Calculated properties

## Ga3Rh in No. 136, r2SCAN-optimized geometry
r2SCAN + Boltzmann transport with a constant relaxation time results
remark: this method missed its lab check on Hall coefficients for a constant mean free path; a component's sign depends on the scattering that is assumed
ordinary weak-field Hall coefficient at 295 K (negative if electron-like) (field along a): -0.831 ×10⁻¹⁰ m³/C
ordinary weak-field Hall coefficient at 295 K (negative if electron-like) (field along c): -38.9 ×10⁻¹⁰ m³/C
ordinary weak-field Hall coefficient at 295 K (negative if electron-like) (averaged over directions): -13.5 ×10⁻¹⁰ m³/C

## Ni6MgGe6 in No. 191, r2SCAN-optimized geometry
r2SCAN + Boltzmann transport with a constant relaxation time results
remark: this method missed its lab check on Hall coefficients for a constant mean free path; so anisotropic that a polycrystal's value can lie far from the mean
ordinary weak-field Hall coefficient at 295 K (negative if electron-like) (field along a): -2.42 ×10⁻¹⁰ m³/C
ordinary weak-field Hall coefficient at 295 K (negative if electron-like) (field along c): -4.43 ×10⁻¹⁰ m³/C
ordinary weak-field Hall coefficient at 295 K (negative if electron-like) (averaged over directions): -3.09 ×10⁻¹⁰ m³/C

## Heusler AlZrPd2, r2SCAN-optimized geometry
r2SCAN + Boltzmann transport with a constant mean free path results
remark: this method missed its lab check; the lattice has imaginary phonons at 295 K in one or more functionals; the bands' parts of the mean Hall coefficient nearly cancel, so unequal scattering could change even its sign
ordinary weak-field Hall coefficient at 295 K (negative if electron-like): 0.064 ×10⁻¹⁰ m³/C

## B1 NbC
r2SCAN + Boltzmann transport with electron-phonon scattering results
remark: this method missed its lab check on Hall coefficients for a constant mean free path
ordinary weak-field Hall coefficient at 295 K (negative if electron-like): -0.602 ×10⁻¹⁰ m³/C
phonon-limited Hall mobility at 295 K: 2.5 cm²/(V s)

## RuTaTe4 in No. 31, structure optimized with r2SCAN, axes chosen so that c > b > a
r2SCAN + spin-orbit coupling + Boltzmann transport with a constant relaxation time results
remark: the same calculation in r2SCAN missed its lab check on Hall coefficients for a constant mean free path; without dispersion, so weakly bound layers or chains may lie too far apart; a component's sign depends on the scattering that is assumed; so anisotropic that a polycrystal's value can lie far from the mean
ordinary weak-field Hall coefficient at 295 K (negative if electron-like) (field along a): 59.7 ×10⁻¹⁰ m³/C
ordinary weak-field Hall coefficient at 295 K (negative if electron-like) (field along b): 12.8 ×10⁻¹⁰ m³/C
ordinary weak-field Hall coefficient at 295 K (negative if electron-like) (field along c): 9.52 ×10⁻¹⁰ m³/C
ordinary weak-field Hall coefficient at 295 K (negative if electron-like) (averaged over directions): 27.4 ×10⁻¹⁰ m³/C

## AlAuY in No. 62, after r2SCAN structural relaxation, unit cell with b < a < c
r2SCAN + Boltzmann transport with a constant mean free path results
remark: this method missed its lab check; a component's sign depends on the scattering that is assumed; so anisotropic that a polycrystal's value can lie far from the mean
ordinary weak-field Hall coefficient at 295 K (negative if electron-like) (field along a): 4.48 ×10⁻¹⁰ m³/C
ordinary weak-field Hall coefficient at 295 K (negative if electron-like) (field along b): -2.83 ×10⁻¹⁰ m³/C
ordinary weak-field Hall coefficient at 295 K (negative if electron-like) (field along c): 2.43 ×10⁻¹⁰ m³/C
ordinary weak-field Hall coefficient at 295 K (negative if electron-like) (averaged over directions): 1.36 ×10⁻¹⁰ m³/C

## SnLuLi in No. 186, r2SCAN-optimized geometry
LAK + Boltzmann transport with a constant mean free path results
remark: the same calculation in r2SCAN missed its lab check; a component's sign depends on the scattering that is assumed
ordinary weak-field Hall coefficient at 295 K (negative if electron-like) (field along a): -2.76 ×10⁻¹⁰ m³/C
ordinary weak-field Hall coefficient at 295 K (negative if electron-like) (field along c): 2.22 ×10⁻¹⁰ m³/C
ordinary weak-field Hall coefficient at 295 K (negative if electron-like) (averaged over directions): -1.10 ×10⁻¹⁰ m³/C

## SrZn2 in Imma, r2SCAN structure, axes a < c < b
HSE06 + Boltzmann transport with a constant mean free path results
remark: the same calculation in r2SCAN missed its lab check; a component's sign depends on the scattering that is assumed
ordinary weak-field Hall coefficient at 295 K (negative if electron-like) (field along a): -2.63 ×10⁻¹⁰ m³/C
ordinary weak-field Hall coefficient at 295 K (negative if electron-like) (field along b): -0.058 ×10⁻¹⁰ m³/C
ordinary weak-field Hall coefficient at 295 K (negative if electron-like) (field along c): 3.25 ×10⁻¹⁰ m³/C
ordinary weak-field Hall coefficient at 295 K (negative if electron-like) (averaged over directions): 0.188 ×10⁻¹⁰ m³/C

## Ga4Ti2Zr in No. 139, r2SCAN-optimized geometry
r2SCAN + Boltzmann transport with a constant mean free path results
remark: this method missed its lab check; so anisotropic that a polycrystal's value can lie far from the mean
ordinary weak-field Hall coefficient at 295 K (negative if electron-like) (field along a): 3.07 ×10⁻¹⁰ m³/C
ordinary weak-field Hall coefficient at 295 K (negative if electron-like) (field along c): 1.42 ×10⁻¹⁰ m³/C
ordinary weak-field Hall coefficient at 295 K (negative if electron-like) (averaged over directions): 2.52 ×10⁻¹⁰ m³/C

## Ag3Ca5 in No. 140, r2SCAN-optimized geometry
LAK + Boltzmann transport with a constant relaxation time results
remark: the same calculation in r2SCAN missed its lab check on Hall coefficients for a constant mean free path
ordinary weak-field Hall coefficient at 295 K (negative if electron-like) (field along a): -9.81 ×10⁻¹⁰ m³/C
ordinary weak-field Hall coefficient at 295 K (negative if electron-like) (field along c): -5.22 ×10⁻¹⁰ m³/C
ordinary weak-field Hall coefficient at 295 K (negative if electron-like) (averaged over directions): -8.28 ×10⁻¹⁰ m³/C

## Ti3SiC2 in P63/mmc, r2SCAN structure
HSE06 + Boltzmann transport with a constant relaxation time results
remark: the same calculation in r2SCAN missed its lab check on Hall coefficients for a constant mean free path
ordinary weak-field Hall coefficient at 295 K (negative if electron-like) (field along a): -6.48 ×10⁻¹⁰ m³/C
ordinary weak-field Hall coefficient at 295 K (negative if electron-like) (field along c): 0.503 ×10⁻¹⁰ m³/C
ordinary weak-field Hall coefficient at 295 K (negative if electron-like) (averaged over directions): -4.16 ×10⁻¹⁰ m³/C

## HgTaS2 in R-3m, r2SCAN structure
r2SCAN + Boltzmann transport with a constant relaxation time results
remark: this method missed its lab check on Hall coefficients for a constant mean free path; without dispersion, so weakly bound layers or chains may lie too far apart; the lattice has imaginary phonons at 295 K in one or more functionals; so anisotropic that a polycrystal's value can lie far from the mean
ordinary weak-field Hall coefficient at 295 K (negative if electron-like) (field along a): -1.41 ×10⁻¹⁰ m³/C
ordinary weak-field Hall coefficient at 295 K (negative if electron-like) (field along c): -2.83 ×10⁻¹⁰ m³/C
ordinary weak-field Hall coefficient at 295 K (negative if electron-like) (averaged over directions): -1.88 ×10⁻¹⁰ m³/C